LaPdCu₂ (space group #63) by r2SCAN → imaginary part of the interband dielectric function at 0.5 eV 62, imaginary part of the interband dielectric function at 0.75 eV 40, imaginary part of the interband dielectric function at 1 eV 31, imaginary part of the interband dielectric function at 1.25 eV 33, imaginary part of the interband dielectric function at 1.5 eV 22, imaginary part of the interband dielectric function at 2 eV 16
Ba2PdAu (space group P4/mmm) by r2SCAN → imaginary part of the interband dielectric function at 0.5 eV 8.1, imaginary part of the interband dielectric function at 0.75 eV 8.0, imaginary part of the interband dielectric function at 1 eV 1.1, imaginary part of the interband dielectric function at 1.25 eV 3.1, imaginary part of the interband dielectric function at 1.5 eV 8.0, imaginary part of the interband dielectric function at 2 eV 14
Cu₂IrGa (space group #123) by r2SCAN → imaginary part of the interband dielectric function at 0.5 eV 33, imaginary part of the interband dielectric function at 0.75 eV 26, imaginary part of the interband dielectric function at 1 eV 26, imaginary part of the interband dielectric function at 1.25 eV 29, imaginary part of the interband dielectric function at 1.5 eV 28, imaginary part of the interband dielectric function at 2 eV 16
Y₄Mg₂C (space group #65) by r2SCAN → imaginary part of the interband dielectric function at 3 eV 11, imaginary part of the interband dielectric function at 5 eV 4.5
Y₃NiSn₇ (space group #38) by r2SCAN → imaginary part of the interband dielectric function at 0.5 eV 98, imaginary part of the interband dielectric function at 0.75 eV 59, imaginary part of the interband dielectric function at 1 eV 44, imaginary part of the interband dielectric function at 1.25 eV 40, imaginary part of the interband dielectric function at 1.5 eV 32, imaginary part of the interband dielectric function at 2 eV 23
LaYRh₂B₂N₂ (space group #99) by r2SCAN → imaginary part of the interband dielectric function at 3 eV 11, imaginary part of the interband dielectric function at 5 eV 7.0
ZrMn₂Si₂ (space group #139) by r2SCAN → imaginary part of the interband dielectric function at 3 eV 12, imaginary part of the interband dielectric function at 5 eV 11
PrAu2Al2 (space group P4/nmm) by r2SCAN → imaginary part of the interband dielectric function at 0.5 eV 53, imaginary part of the interband dielectric function at 0.75 eV 30, imaginary part of the interband dielectric function at 1 eV 29, imaginary part of the interband dielectric function at 1.25 eV 26, imaginary part of the interband dielectric function at 1.5 eV 18, imaginary part of the interband dielectric function at 2 eV 11
Nb₂PtSi₂ (space group #12) by r2SCAN → imaginary part of the interband dielectric function at 0.5 eV 66, imaginary part of the interband dielectric function at 0.75 eV 50, imaginary part of the interband dielectric function at 1 eV 38, imaginary part of the interband dielectric function at 1.25 eV 30, imaginary part of the interband dielectric function at 1.5 eV 29, imaginary part of the interband dielectric function at 2 eV 21
LaPdAu2 (space group Cmcm) by r2SCAN → imaginary part of the interband dielectric function at 0.5 eV 45, imaginary part of the interband dielectric function at 0.75 eV 40, imaginary part of the interband dielectric function at 1 eV 34, imaginary part of the interband dielectric function at 1.25 eV 22, imaginary part of the interband dielectric function at 1.5 eV 18, imaginary part of the interband dielectric function at 2 eV 15
Cu2InTe3 (space group Imm2) by r²SCAN+rVV10 → imaginary part of the interband dielectric function at 0.5 eV 13, imaginary part of the interband dielectric function at 0.75 eV 16, imaginary part of the interband dielectric function at 1 eV 5.5, imaginary part of the interband dielectric function at 1.25 eV 2.5, imaginary part of the interband dielectric function at 1.5 eV 1.4, imaginary part of the interband dielectric function at 2 eV 3.5
Sr₂AgIn₃ (space group #8) by r2SCAN → imaginary part of the interband dielectric function at 3 eV 11, imaginary part of the interband dielectric function at 5 eV 4.2
Ni2RuIr (space group Cm) by r2SCAN → imaginary part of the interband dielectric function at 3 eV 19, imaginary part of the interband dielectric function at 5 eV 5.8
VRuRhGa (space group P4mm) by r2SCAN → imaginary part of the interband dielectric function at 3 eV 29, imaginary part of the interband dielectric function at 5 eV 10
La₂TiRh₄Si₃ (space group #115) by r2SCAN → imaginary part of the interband dielectric function at 3 eV 16, imaginary part of the interband dielectric function at 5 eV 9.0
TaReSi (space group #189) by r2SCAN → imaginary part of the interband dielectric function at 3 eV 22, imaginary part of the interband dielectric function at 5 eV 13